Calculated properties

According to r2SCAN+rVV10, the Ag2MgSe4Sn(103) surface [I-42m, tetragonal] (Ag termination above Se and Mg, from the bulk band edges) has an E_vac − E_VBM of 5.52 eV.